| Formula | Symmetry | Case | Functional | Remark | Result |
|---|---|---|---|---|---|
| Mg4GeSe5 | I4/m | +1.5% (001) biaxial strain | DFT-LDA | - | strain energy 4.205 meV atom⁻¹; mean biaxial stress (tension positive) 2.233 GPa |
| ScNi2Si | P63/mmc | - | PET-OMat-S (machine-learned potential) | - | E_f -0.73 eV per atom |
| Cs2SrPb2Se4 | C2/m | -0.5% biaxial strain in the (001) plane | r²SCAN | without LO-TO splitting | highest Γ-point phonon frequency 178 cm-1 |
| Cu2HgSnS2Se2 | C2 | - | r²SCAN | without LO-TO splitting | highest Γ-point phonon frequency 322 cm-1 |
| ZrMoSi6 (zirconium molybdenum silicide) | P4/mmm | - | DFT-LDA | - | total magnetic moment per atom 0.00 Bohr magnetons per atom |
| NaPbSb (sodium lead antimonide) | P4/nmm | - | PET-OMat-S (machine-learned potential) | - | incompressibility 21 GPa |
| ZrTi2N (zirconium titanium nitride) | C2/m | - | MS-PBEl | - | average volume per atom 15.2 A^3/atom |
| YAlF6 | Fm-3m | -1.5% biaxial strain in the (001) plane | DFT-LDA | - | calculated minimum vertical band gap 7.354 eV |
| SrCaBiBr (strontium calcium bismuth bromide) | R3m | - | mBEEF | - | E_f -1.46 eV per atom |
| Ta4TeSe7 | P3m1 | - | HSE06+D3(BJ) | - | average volume per atom 20.8 A^3/atom |
| AcCuTeO6 | P312 | +3.6% shear deformation between [11-20] and [0001] | GGA-PBEsol | - | total magnetic moment per atom 0.22 Bohr magnetons per atom |
| intermetallic MnAu2Ga | Fm-3m | ε = +2.4% along [110], all other strain components zero | HSE | without LO-TO splitting | highest Γ-point phonon frequency 165 cm-1 |
| ordered TaIn0.5Al0.5 | I-4m2 | lattice parameters set to Zr2InAl values | WC | - | N(E) within ~0.2 eV of EF 0.790 states/eV per atom; Fermi velocity averaged over the Fermi surface 3.627 10⁵ m/s |
| intermetallic SrYAl4 | F-43m | -1% (110) biaxial strain | GGA-PBEsol | - | N(E) within ~0.2 eV of EF 0.569 states/eV per atom; strain energy 1.932 meV atom⁻¹; mean biaxial stress (tension positive) -1.535 GPa |
| intermetallic Ti4CuAg | Cmmm | - | EAM (force field) | doubtful: it relaxed to a cell whose proportions differ from the given one's by over 8% | lowest q = 0 optical phonon frequency ν_opt (minus sign if imaginary) 126.7 cm-1 |
| ordered NbGe0.75Sn0.25 | Pm | - | HSE | - | average volume per atom 19.2 A^3/atom |
| ordered ZnSe0.6Te0.4 | Imm2 | - | GGA-PBEsol | - | orientationally averaged effective hole mass (harmonic average) 0.201 m₀; G_VRH 26.66 GPa; Hill-averaged Young's modulus 69.38 GPa; Hill-averaged Poisson ratio 0.301; longitudinal sound speed in the polycrystalline material 4.107 km s⁻¹ |
| paramontroseite VO2 | Pnma | -2.4% (010) biaxial strain | PBEsol+U | - | total magnetic moment per atom 0.33 Bohr magnetons per atom |
| BeZn3S2Se2 | Amm2 | - | r2SCAN+rVV10 | - | E_f -0.94 eV per atom |
| Pb4P2IBr | P2/m | - | r²SCAN | - | calculated energy band gap 0.00 eV |
| Be2Zn4Se2Te3S | Cm | - | r²SCAN | - | average volume per atom 23.0 A^3/atom |
| intermetallic BaPd2Zn | R-3m | - | GGA-PBEsol | - | bulk resistivity × MFP, basal plane 13.52 10⁻¹⁶ Ω m²; ρ0 × λ (∥ c) 27.75 10⁻¹⁶ Ω m²; Hill-averaged Poisson ratio 0.301; longitudinal sound speed in the polycrystalline material 3.361 km s⁻¹; polycrystalline shear wave velocity 1.792 km s⁻¹; Debye temperature from elastic wave velocities 210.9 K |
| PdSnF6 (palladium tin fluoride) | R-3m | - | r²SCAN | - | E_f -1.77 eV per atom |
| BeCdGeS3O | P1 | - | SCAN0 | - | average volume per atom 18.5 A^3/atom |